As measured, GeO2 (tetragonal, P42/mnm) has a density of 6.239 g/cm³ (298 K). According to PBEsol, beta-quartz germania (space group P6<sub>2</sub>22) has a density of 3.522 g/cm³, a mean distance to the nearest neighbour of 1.738 Å, a lattice constant a of 5.382 Å, a lattice constant c of 5.899 Å and a mean distance from Ge to its 4 nearest neighbours of 1.738 Å.

At the PBEsol level, MnP-type nickel germanide(001) surface (11.5 Å film) shows a mean distance to the nearest neighbour of 2.330 Å, a distance between the film's outermost nuclei of 10.29 Å and a shortest distance between two atoms of 2.314 Å.

At the WC level, Ga<sub>2</sub>Al<sub>3</sub>B<sub>3</sub>N<sub>8</sub> (space group Pm) (remark: doubtful: it includes the strain energy of another functional's geometry) shows a formation energy of -1.0 eV per atom.

At the rev-vdW-DF2 level, TiMoAl<sub>6</sub>(010) surface (space group C2/m) (5.7 Å film) shows a work function of 4.7 eV.

According to PBE0@PBE, beta-germanium nitride(0001) surface (space group P6<sub>3</sub>/m) (6.2 Å film) has a calculated smallest direct gap of 3.043 eV.

According to PBE, In<sub>8</sub>Ga<sub>4</sub>PNSb<sub>10</sub> (space group P3m1) (remark: doubtful: it includes the strain energy of another functional's geometry) has a formation energy of 0.0 eV per atom.

At the SevenNet-l3i5 (machine-learned potential) level, marcasite-type iron diselenide(010) surface (space group Pnnm) (11.6 Å film) shows a surface energy of 0.9 J/m².

At the PBEsol level, B<sub>2</sub>NP(11-20) surface (space group R3m) (8.7 Å film) shows a surface energy of 0.6 J/m².